Simulation summary

DFT-r2SCAN predicts that La3Ag2Zn2Si4 (Immm) has a 3d orbital population per Zn atom (occupied states) of 9.9, an occupied Zn 3d band centre relative to EF of -7.91 eV, a 3p orbital population per Si atom (occupied states) of 3.3 and an occupied Si 3p band centre relative to EF of -2.84 eV. r2SCAN+rVV10 gives Ag3TaBr2Cl6 (C2/m) a 4d orbital population per Ag atom (occupied states) of 9.9, an occupied Ag 4d band center relative to the valence band maximum of -2.29 eV, a 5d orbital population per Ta atom (occupied states) of 3.3, a 4p orbital population per Br atom (occupied states) of 5.5, an occupied Br 4p band center relative to the valence band maximum of -2.21 eV and a 3p orbital population per Cl atom (occupied states) of 5.4. r2SCAN+U predicts that AcMo(PO4)2 (P-3) has a 6d orbital population per Ac atom (occupied states) of 1.0, an occupied Ac 6d band center relative to the valence band maximum of -4.22 eV, a 5f orbital population per Ac atom (occupied states) of 0.4, an occupied Ac 5f band center relative to the valence band maximum of -3.78 eV, a 4d orbital population per Mo atom (occupied states) of 4.0 and an occupied Mo 4d band center relative to the valence band maximum of -2.56 eV. DFT-r2SCAN gives Ir6ZnGa5 (Cmmm) a 4p orbital population per Ga atom (occupied states) of 2.2 and an occupied Ga 4p band centre relative to EF of -5.48 eV. DFT-r2SCAN predicts that Pt4GaAl3 (R3) has a 5d orbital population per Pt atom (occupied states) of 9.0, an occupied Pt 5d band centre relative to EF of -3.93 eV, a 4s orbital population per Ga atom (occupied states) of 1.1, an occupied Ga 4s band centre relative to EF of -7.65 eV, a 4p orbital population per Ga atom (occupied states) of 2.3 and an occupied Ga 4p band centre relative to EF of -4.60 eV. DFT-r2SCAN predicts that Mg(BF4)F (C2/c) has a 2p orbital population per B atom (occupied states) of 0.8, an occupied B 2p band center relative to the valence band maximum of -5.46 eV, a 2p orbital population per F atom (occupied states) of 5.6 and an occupied F 2p band center relative to the valence band maximum of -2.59 eV. r2SCAN+rVV10 gives C4H4BrCu3N6 (P-1) a 3d orbital population per Cu atom (occupied states) of 9.7, an occupied Cu 3d band center relative to the valence band maximum of -1.60 eV, a 2p orbital population per C atom (occupied states) of 2.1, an occupied C 2p band center relative to the valence band maximum of -6.34 eV, a 2p orbital population per N atom (occupied states) of 3.1 and an occupied N 2p band center relative to the valence band maximum of -5.87 eV. DFT-r2SCAN gives Cs3Cd2SnF9 (P-3m1) a 5p orbital population per Cs atom (occupied states) of 5.9, an occupied Cs 5p band center relative to the valence band maximum of -7.41 eV, a 4d orbital population per Cd atom (occupied states) of 9.9, an occupied Cd 4d band center relative to the valence band maximum of -7.23 eV, a 5s orbital population per Sn atom (occupied states) of 1.8 and an occupied Sn 5s band center relative to the valence band maximum of -3.50 eV.